Calculations on the Al2Cu(11-20) surface (P-3m1, no. 164) (4.3 Å film) with PET-OMat-S (machine-learned potential) yield a surface energy of 1.16 J/m². With LDA, we obtain for the GeO4Si(110) surface (C2221, no. 20) (15.2 Å film) a surface energy of 1.27 J/m². With PET-OMat-S (machine-learned potential), we obtain for the O3-NaO2Sc(11-20) surface (4.7 Å film) a surface energy of 1.57 J/m². With PET-OMat-S (machine-learned potential), we obtain for the AsKMg(11-20) surface (P63mc, no. 186) (6.7 Å film) a surface energy of 0.38 J/m². Calculations on the PbS2Sn(010) surface (Amm2, no. 38) (4.1 Å film) with PET-OMat-S (machine-learned potential) yield a surface energy of 0.15 J/m². Calculations on a (111) slab of palladium ditelluride (PdTe2) (Pa-3, no. 205) (3.8 Å film) with PET-OMAD-S (machine-learned potential) yield a surface energy of 0.51 J/m². With PBE, we obtain for the AlCu2GaO4(001) surface (Pnnm, no. 58) (5.8 Å film) (remark: doubtful: it includes the strain energy of another functional's geometry) a surface energy of 0.98 J/m². With SevenNet-l3i5 (machine-learned potential), we obtain for the (11-20) surface of AgCrSe2 (R3m) (5.6 Å film) a surface energy of 0.41 J/m². With PBE, we obtain for the Pb2SSe(11-20) surface (R-3m, no. 166) (6.4 Å film) (remark: doubtful: it includes the strain energy of another functional's geometry) a surface energy of 0.50 J/m². Calculations on the Li2Pt(11-20) surface (P6/mmm, no. 191) (10.4 Å film) with PBE (remark: doubtful: it includes the strain energy of another functional's geometry) yield a surface energy of 0.89 J/m². Calculations on the C2TaV(10-10) surface (R-3m, no. 166) (3.5 Å film) with r2SCAN yield a surface energy of 2.86 J/m². Calculations on the AuGeY(11-20) surface (P63mc, no. 186) (8.9 Å film) with PET-OMat-S (machine-learned potential) yield a surface energy of 1.16 J/m². With PET-OMat-S+D3(BJ) (machine-learned potential), we obtain for the GaInN2(010) surface (Pmc21, no. 26) (17.7 Å film) a surface energy of 1.73 J/m². With rev-vdW-DF2, we obtain for the (110) surface of PtPd (I41/amd) (5.6 Å film) (remark: doubtful: it includes the strain energy of another functional's geometry) a surface energy of 2.22 J/m². With PET-OMat-S (machine-learned potential), we obtain for the B2CoFe(010) surface (Pmc21, no. 26) (3.9 Å film) a surface energy of 2.83 J/m². Calculations on the baddeleyite-type titanium dioxide(001) surface (P21/c, no. 14) (10.0 Å film) with PBE yield a surface energy of 0.53 J/m². Experiment gives TiO2 (rutile, P42/mnm) a mean surface energy of 2.2 J/m² (anhydrous surface). Calculations on the Hg5Se4Te(100) surface (I-4m2, no. 119) (4.4 Å film) with PBEsol+D3 yield a surface energy of 0.36 J/m². Calculations on the monoclinic zirconium dioxide(010) surface (P21/c, no. 14) (7.8 Å film) with PBE (remark: doubtful: it includes the strain energy of another functional's geometry) yield a surface energy of 2.27 J/m². In experiments on ZrO2 (monoclinic, P21/c), the mean surface energy is 1.9 J/m² (surface enthalpy, derived from experimental data). With WC, we obtain for the (11-20) surface of CaBe2As2 (P-3m1) (7.7 Å film) (remark: doubtful: it includes the strain energy of another functional's geometry) a surface energy of 0.86 J/m². With PBE, we obtain for the (001) surface of pyrite-type NiS2 (Pa-3) (8.3 Å film) a surface energy of 0.24 J/m². Calculations on the (10-10) surface of Zr2CAl MAX phase (P63/mmc) (11.4 Å film) with r2SCAN yield a surface energy of 2.29 J/m². With PBEsol, we obtain for the rock-salt potassium hydride(110) surface (15.9 Å film) a surface energy of 0.33 J/m². With PBE, we obtain for the Si4TiV(010) surface (Amm2, no. 38) (5.2 Å film) a surface energy of 1.89 J/m². With PBE, we obtain for the L12 AuTi3(111) surface (9.3 Å film) a surface energy of 1.79 J/m².